tetragonal TiMoN (P4/nmm), antimony atom occupying a molybdenum lattice site, on 1 of 8 sublattice sites | r2SCAN | unit cell dimension a 3.040 Å | c-axis lattice parameter 7.786 Å | mean nearest-neighbor distance d_NN of the dopant site 2.191 Å | relative change in volume per atom 1.262 %